Task: estimate the HISS result for Br6CdSbTl (space group P312).
Answer: calculated minimum vertical band gap 3.674 eV and hole effective mass mh* harmonically averaged over directions 1.434 m₀

Q: What does PBEsol give for a (110)-oriented surface of pyrite-type ruthenium disulfide (film 3.9 angstroms in thickness)?
A: The calculated minimum vertical band gap is 0.293 eV.
In the lab, bulk RuS2 (Pa-3) shows a smallest direct gap of 1.85 eV.